Calculated properties

## O interstitial defect in the vicinity of the monoclinic HfO2(001)/a-SiO2 interface, 6.3 Å into the monoclinic HfO2 from interface 1, bonded to 3 Hf + 1 O at charge +2, bonded to 3 Hf at charge -2
HSE results
remark: one site in one model; a metastable level; the defect moves or rebonds away from this site; its depth differs with its charge; this method missed its lab check; includes rebonding
ε_vert(-1→-2) − E_VBM(monoclinic HfO2): 3.96 eV
Franck-Condon relaxation energy in charge state -2 after the vertical transition from -1: 2.00 eV
ε_vert(-2→-1) − E_VBM(monoclinic HfO2): 0.37 eV
Franck-Condon relaxation energy in charge state -1 after the vertical transition from -2: 1.59 eV
configuration coordinate displacement ΔQ for the -1/-2 transition: 7.0 amu^½ Å